First-principles data

compound & case & method & remark & result \\
\hline
amorphous In-Ga-Zn-O (In:Ga:Zn = 1:2:1) & O atom (bonded to 2 In and 2 Ga; 2.73 Å from the defect) at an O vacancy holding two H (charge +2; as one H on metal and a hydroxyl; the missing O was bonded to 2 In, 1 Ga and 1 Zn; nearest metals Zn at 2.0 Å, Ga at 2.1 Å, In at 2.5 Å, In at 2.9 Å and Ga at 3.2 Å) & LAK on r2SCAN geometries & such values missed their lab check; a learned potential made the glass & ¹⁷O quadrupolar coupling constant C_Q -2.37 MHz \\
amorphous HfO2 with 6.7 OH/nm² & reaction O-[C4H12NSi]* + Hf(NMe2)4 → O-Hf(NMe2)3* + [C4H12NSi]NMe2 (Hf(NMe2)4 = tetrakis(dimethylamido)hafnium) at a full inhibitor layer of bis(dimethylamino)dimethylsilane (bound by SiMe2(NMe2)2 + H* → SiC4H12N* + C2H7N; 1.7 per nm²), 1.19 nm² surface unit cell & rev-vdW-DF2//r2SCAN+rVV10 & not checked against measurements; one patch of a glass that a learned potential made; other bonds change too & reaction energy from the separated reactants to the adsorbed products 0.34 eV; net reaction energy with reactants and products at infinite separation -0.28 eV \\
wet-etch step in which aqueous OH⁻ breaks the Si-H bond of the silicon model cluster SiH(SiH3)2-H & 1 further explicit water, etchant at 1 mol/L, associative path & LC-ωPBE-D3(BJ)/SMD//B3LYP-D4 & this method missed its lab check; with so few waters the separated reactants lie too high, so the etchant seems too reactive & ΔG of the reactant complex vs. separated reactants (25 °C) 26.9 kJ mol⁻¹; relative Gibbs energy of TS1 (Si-O formation, 25 °C, separated reactants taken as zero) 40.9 kJ mol⁻¹; Gibbs free energy of the intermediate (adduct) relative to the separated reactants at 25 °C 17.9 kJ mol⁻¹; Gibbs free energy ΔG at 25 °C of the second transition state, in which the Si–H bond breaks and hydrogen is transferred, referenced to infinitely separated reactants 48.4 kJ mol⁻¹; Gibbs free energy change from the separated reactants to the product complex at 25 °C -54.8 kJ mol⁻¹ \\
gaseous Si(OH)3 & name: trihydroxosilicon & ωB97X-D3(BJ) & - & energy of zero-point vibrations 1.143 eV; lowest vibrational frequency in the harmonic approximation 145 1/cm; maximum harmonic vibrational wavenumber 3917 1/cm \\